Computed values

## monoclinic Pd<sub>3</sub>Ni<sub>5</sub> (space group Pm)
EAM (force field) results
G<sub>Hill</sub>: 49.00 GPa
Young's modulus E in the Hill approximation: 131.8 GPa
Poisson's ratio (Voigt–Reuss–Hill average): 0.344